Computed values

formula	space group	system	theory	remark	surface formation energy [J/m2]
Ta3Nb2VC6	C2/m, No. 12	(0 1 0) surface plane, 9.3 Å film	r2SCAN	-	3.3
GaAlBi2	R3m	(11-20) surface, 4.5 Å film	LDA	doubtful: it includes the strain energy of another functional's geometry	0.5
La2Sc2Ge2N	I4/mmm, No. 139	(1 0 0) surface plane, 10.9 Å film	PBEsol	-	1.4
Ta4Mn	I4/m, No. 87	(1 0 0) surface plane, 10.8 Å film	r2SCAN	-	3.0